First-principles data

PBEsol ΔSCF on r2SCAN+rVV10 geometries predicts that a surface O atom (bonded to H and Si, and to La of the adsorbate; 0.1 Å above the adsorbate-free surface's top heavy atom) beside the adsorbed product of the step La-O-H* + HfCl4 → La-O-HfCl3* + HCl (earlier: LaCp3 binds at O-H and loses Cp as CpH, then H2O replaces the grafted group's Cp with OH, releasing CpH (twice)) on α-cristobalite SiO2 (101) with silanol number αOH = 4.9 nm⁻² (single silanols) (at a coverage of 0.61/nm²) (remark: its lab check passed, but had no case like this; the product may have lower forms) has a core-level O 1s binding energy (from the vacuum level of the adsorbate-free surface, calibrated to one measured line) of 539.05 eV and a core-level O 1s binding-energy shift (relative to the substrate's own line) of 1.11 eV.